Calculated properties

compound	symmetry	system	method	four-phonon scattering rate of heat-carrying phonons normalized to their total rate at 300 K (Boltzmann equation, r2SCAN functional) [%]	Λ50 at 300 K (phonon BTE, r2SCAN) [nm]
Tl2MgNiAl10F36	P-1	temperature: 300	r2SCAN	10.1	2.6